Computed values

- BaNb2O6 (C2221): DFT-r2SCAN average on-site harmonic force constant for barium 77 N/m, average on-site harmonic force constant for niobium 480 N/m, average on-site harmonic force constant for oxygen 206 N/m
- Ga(IO$_3$)$_3$ (No. 173), mobile holes (h⁺): r²SCAN+SOC (remark: The holes are so heavy that they may hop rather than move in bands, which the calculation assumes) Seebeck coefficient S at T = 300 K and doping concentration 1e+18 cm⁻³ 786 μV/K, Seebeck coefficient S at T = 300 K and doping concentration 1e+19 cm⁻³ 588 μV/K, Seebeck coefficient S at T = 300 K and doping concentration 1e+20 cm⁻³ 389 μV/K, Seebeck coefficient S at T = 300 K and doping concentration 1e+21 cm⁻³ 192 μV/K
- PrInO$_3$ (No. 62): DFT-r2SCAN Pr-projected mean phonon frequency 135 cm^-1, In-projected mean phonon frequency 183 cm^-1, O-projected mean phonon frequency 384 cm^-1
- Bi$_3$AsTe$_3$ (No. 11): r²SCAN+rVV10 (remark: has imaginary modes) softest phonon mode frequency (negative if unstable) -44 cm^-1, maximum phonon frequency 159 cm^-1, frequency of the uppermost LO branch as q → 0 155 cm^-1
- Ag$_2$In$_2$Te$_3$Se (No. 5), mobile holes (h⁺): r²SCAN+SOC (remark: The undoped crystal's own electrons and holes change the coefficient by 10 μV/K or more up to 10¹⁸ per cm³ at 600 K and up to 10¹⁹ at 900 K, and the second set's often at heavier doping and lower temperature too. Those values, of which some even have their sign reversed, hang on the gap, and on giving electrons and holes the same relaxation time. r2SCAN usually makes a gap too narrow. HSE06 gives these bands a gap of 0.79 eV) Seebeck coefficient S at T = 900 K and doping concentration 1e+18 cm⁻³ -106 μV/K, Seebeck coefficient S at T = 900 K and doping concentration 1e+19 cm⁻³ 336 μV/K, Seebeck coefficient S at T = 900 K and doping concentration 1e+20 cm⁻³ 245 μV/K, Seebeck coefficient S at T = 900 K and doping concentration 1e+21 cm⁻³ 102 μV/K
- perovskite LaYO$_3$, mobile holes (h⁺): r²SCAN+SOC maximum S²σ/τ at 300 K 19 ×10¹⁰ W/(m K² s), maximum S²σ/τ at 600 K 24 ×10¹⁰ W/(m K² s), maximum S²σ/τ at 900 K 24 ×10¹⁰ W/(m K² s)
- V$_5$W$_3$O$_{20}$ (No. 1): r²SCAN+U and HSE06 (remark: signs depend on the cell's orientation) piezoelectric stress constant (e$_{21}$) 0.18 C/m2, piezoelectric stress constant (e$_{22}$) -0.84 C/m2, piezoelectric stress constant (e$_{23}$) -0.68 C/m2, piezoelectric stress constant (e$_{24}$) 0.33 C/m2, piezoelectric stress constant (e$_{25}$) 0.01 C/m2, piezoelectric stress constant (e$_{26}$) -0.20 C/m2
- ZnFeO(PO4) (Cc): r²SCAN+U and HSE06 static ε$_r$ 16.1